Calculated properties

- a shorted capacitor of polar (Pca21) Hf0.5Zr0.5O2 (111) between Pt(111) electrodes, 6 cation planes thick, ordered alloy, fcc Pt strained to fit the film, abrupt single-domain model, polarization counted from cubic fluorite, with Al in place of all the outermost cations and 1/2 O removed for each outermost cation at its top interface, polarized away from the top interface, at the interface that the polarization points away from: r2SCAN+rVV10 (remark: not checked against measurements; an electrode reconstructed; the film reconstructed here) distance from the film's outermost cations to the electrode's first plane 2.70 Å, buckling of the electrode's first plane 0.34 Å, Bader charge of the nearer half of the electrode -0.01 e/nm², mean Bader charge of the film's outermost O -1.42 e, greatest height of the film's O beyond its outermost cations 0.87 Å
- dangling bond of N3≡Ga• type near the SiO2 interface with both polar faces of GaN, 0.7 Å into the GaN from interface 1, the Ga face, (0001), of GaN against SiO2, total charge 0, reaction: among the atoms of Ga-F + H2O, a step that breaks Ga-O, Ga-F and O-H and forms Ga-O, Ga-O and F-H: RPBE (remark: one path at one site in one model; a more direct path may be much lower; an end point may not be fully relaxed; may include a change elsewhere in the stack; the path dips below its end; not checked against measurements) reverse barrier 0.10 eV
- reaction AlH(Me-amd)* → AlH* + Me-amd* on Al-terminated NiAl(100), Me-amd: N,N'-dimethylacetamidinate: RPBE//rev-vdW-DF2 activation barrier from the adsorbed reactant 0.45 eV
- amorphous 3:1:1 indium-gallium-zinc oxide, Ga atom (with a share of the trapped electrons; neighbours O at 1.89, 1.89 and 1.93 Å; nearest metal Ga at 2.45 Å; 4.5 Å from the defect) at interstitial H (charge -1; as a hydroxyl; nearest metals Zn at 2.5 Å, In at 2.6 Å, In at 2.6 Å, Ga at 2.6 Å and In at 2.9 Å): r2SCAN meta-GGA (remark: such values missed their lab check; a learned potential made the glass; metals trap two of the electrons, and in HSE06 such forms are almost never as stable as charge +1; includes a lasting rearrangement of the glass) quadrupole coupling C_Q of ⁷¹Ga -16.9 MHz, field-gradient asymmetry η 0.38
- beta-Ga2O3 (space group C2/m), Li on Ga's site next to Si on Ga's site, charge +1, spin 1, on the Ga site with 4 O at a mean 1.84 Å and the Ga site with 4 O at a mean 1.84 Å, about C1 symmetry, nucleus: Ga with 4 O at 1.82 to 1.90 Å, 3.52 Å from the atom with the most spin: DD-PBE0 on HSE06 geometries quadrupole coupling eQVzz/h of ⁶⁹Ga -24.5 MHz, net spin on the atom (in its Voronoi cell) -0.006 electrons
- cubic SrTiO3 (Pm-3m) doped with F on 1.23% of the O sites (6.2×10²⁰ cm⁻³), periodic array of neutral dopants, at the undoped r2SCAN lattice, no spin-orbit coupling: TASK on r2SCAN geometries (remark: not checked against measurements; forms that distort the whole host were lower) shift on doping of the lowest level into which the valence band edge splits -0.207 eV, spectral weight of the lowest level into which the valence band edge splits 12 %, shift on doping of the second-lowest level into which the valence band edge splits -0.016 eV, spectral weight of the second-lowest level into which the valence band edge splits 87 %
- Cl-covered Ge(111), reaction GeCl2(g) + Cl* → GeCl3* (insertion in a surface bond) at a surface Ge atom, 1.25 nm² cell: HSE06-D3(BJ)//r2SCAN+rVV10 with a ωB97M-V cluster correction (remark: not checked against measurements) activation barrier (from the adsorbed state) 1.21 eV, transition-state energy (relative to the separated reactants) 0.83 eV, reverse barrier 0.97 eV, overall barrier (largest rise from any state to a later one) 1.21 eV
- m-HfO2, Ta–Mg defect pair (Ta_Hf–Mg_Hf), charge -1: r2SCAN meta-GGA (remark: such values missed their lab check, which had only other elements) initial-state Hf 4f binding-energy shift from the perfect crystal (one atom 3.2 Å from the defect's centre) -0.18 eV, initial-state Hf 4f binding-energy shift from the perfect crystal (one atom 4.4 Å from the defect's centre, the lower in value of 2 sorts there) -0.38 eV, initial-state Hf 4f binding-energy shift from the perfect crystal (one atom 4.4 Å from the defect's centre, the higher in value of 2 sorts there) -0.27 eV, initial-state Hf 4f binding-energy shift from the perfect crystal (one atom 5.1 Å from the defect's centre) -0.32 eV